First-principles data

formula, space group, theory, unscreened Drude plasma frequency ħω_p [eV], lowest plasmon frequency [eV], αs (opaque sample) [%], T_lum (film thickness 10 nm) [%], hyperbolic spectral bandwidth Δ(ħω) [eV], average interband ε₂ between 800 and 2500 nm
La6Rh2IrPt, R3, r²SCAN, 2.35, 10.62, 47, 31, 0.00, 33